Calculated properties

When a (001)-oriented surface of tetragonal K4OI2 in I4/mmm is calculated with DFT (r2SCAN), the ionization energy is 3.18 eV.

We ran DFT (r2SCAN) on a (113)-oriented surface of tetragonal Fe4AlSi3 in P4/mmm (spin polarisation off) and found that its work function is 4.56 eV.

We ran the study of adsorption in HSE06 (starting from r²SCAN's structures) on a (10-11)-oriented surface of rhombohedral Hf2BeAl3 in R-3m and found that its adsorption energy of OH by HSE06 is -1.53 eV, its adsorption energy of Cl by HSE06 is -1.94 eV and its adsorption energy of Cl less that of OH by HSE06 is -0.408 eV.

When BaPbSi2O6 in P21 is calculated with DFT (r2SCAN), the electronic permittivity by r2SCAN is 3.15.

When the (130) surface of BiSc6S4 in Cmcm is calculated with the study of a molecule's splitting in DFT (r²SCAN, on a path from the gas that only a learned potential relaxed) (remark: on (130)), the barrier to splitting gaseous H2 in r2SCAN is 0 eV.

We ran DFT (r2SCAN) on orthorhombic Y2CoIn6 in Cmmm and found that its largest atomic moment is 1.80 μB, its magnetisation is 0.00 T, its size of the spin polarisation at Fermi level is 0.00 % and its lead of parallel spins over the best other order is -32 meV per magnetic atom.

We ran hybrid DFT (HSE06) on orthorhombic NaTbCdTe3 in Cmcm (remark: 4f levels left out) and found that its calculated least direct gap is 2.14 eV and its calculated band gap with spin-orbit coupling is 1.77 eV.

When the (10-11) surface of Zr4GaC2 in P63/mmc is calculated with DFT (r2SCAN), the work function is 3.31 eV.

We ran PBE0 on rhombohedral Zn7PdHf8F48 in R-3 and found that its volume is 16.3 Å³/atom.

We ran an optimally tuned hybrid with spin-orbit coupling on tetragonal Ag2InAlSe4 in I-4 and found that its calculated band gap is 2.01 eV.

When CdZn3Te4 in P-43m is calculated with r²SCAN+rVV10, the energy of formation is -0.52 eV/atom.

When K2ZrO3 in Pnma is calculated with DFT (r2SCAN), the electronic permittivity by r2SCAN is 2.94.

We ran r²SCAN+rVV10 on perovskite HoScO3 and found that its density is 7.14 g/cm³ and its energy above competing phases is 7 meV/atom.

We ran r²SCAN+rVV10 on orthorhombic Gd7Ni2Te2 in Imm2 and found that its shear modulus is 28 GPa and its Young's modulus is 74 GPa.

When triclinic Ag2CdGeTe3Se in P1 is calculated with hybrid DFT (HSE06), the calculated band gap is 0.87 eV.

We ran r²SCAN+rVV10 on a (311)-oriented surface of rock-salt InTe and found that its work function is 4.48 eV.

We ran PBE0 on monoclinic Ba15CaO4F24 in Cm and found that its volume is 21.1 Å³/atom.

We ran evGW0 from r²SCAN on orthorhombic La2Te2S in Pnma and found that its least direct gap by evGW0 is 1.04 eV.

We ran DFT (r2SCAN) on a (11-20)-oriented surface of rhombohedral ordered UGa0.5Al1.5 in R-3m and found that its work function is 3.88 eV.

When cubic IrAsSe in P213 is calculated with DD-r²SCANH with spin-orbit coupling, the excess of the least direct gap over the band gap by DD-r2SCANH is 0.43 eV.

When a (0001)-oriented surface of rhombohedral Ni2Mn3O8 in R-3m is calculated with r²SCAN+U, the ionization energy is 5.49 eV.

We ran DFT (r2SCAN) on MnP-type CoAs and found that its largest atomic moment is 0.38 μB, its magnetisation is 0.15 T, its size of the spin polarisation at Fermi level is 48 % and its lead of parallel spins over the best other order is 11.1 meV per magnetic atom.

When a (100)-oriented surface of tetragonal Na2CdSnS4 in I-4 is calculated with DFT (r2SCAN), the ionization energy is 6.12 eV.

We ran the study of adsorption in HSE06+D4 (starting from r²SCAN's structures) on a (103)-oriented surface of orthorhombic Hf2TiN in Immm and found that its adsorption energy of O by HSE06+D4 is -3.46 eV.

We ran r²SCAN+rVV10 on triclinic Pb27Ti2TaO33 in P1 and found that its net moment is 0.00 μB/atom.

We ran DFT (r2SCAN) on Fe5RhAl6 in P2/m and found that its density is 5.96 g/cm³, its energy above competing phases is 44 meV/atom, its cohesive energy is 4.55 eV/atom and its states at Fermi level is 0.42 per eV per atom.

We ran hybrid DFT (HSE06) on triclinic (H3O)4HfIrF12 in P-1 and found that its calculated band gap is 2.36 eV.

We ran a hydrogen-like model (on r²SCAN's band mass) on interstitial Li in 2H-SiC in P63mc (remark: a hydrogen-like estimate) and found that its defect's donor level, below the conduction-band bottom is 0.05 eV and its defect's deepest level, from the nearer band edge is 0.05 eV.

When tetragonal Ti4TaAl3 in P4/mmm is calculated with DFT (r2SCAN) (remark: metallic, and in good metals electrons carry most of the heat), the Debye mean of the sound speeds is 3.41 km/s, the highest sound speed in any direction is 6.90 km/s, the lowest sound speed in any direction is 1.87 km/s, the acoustic impedance of a polycrystal is 33.8 MRayl and the least lattice thermal conductivity at 300 K by Cahill's model is 0.90 W/(m K).

We ran r²SCAN+D4 on rhombohedral Ag2TeBr6 in R-3 and found that its bulk modulus is 16 GPa.

We ran DFT (r2SCAN) on a (001)-oriented surface of monoclinic Zr2Nb2C3 in C2/m and found that its surface energy is 2.32 J/m2.

When tetragonal LaCu2Ga2 in P4/nmm is calculated with r²SCAN+rVV10, the shear modulus is 38 GPa and the Young's modulus is 101 GPa.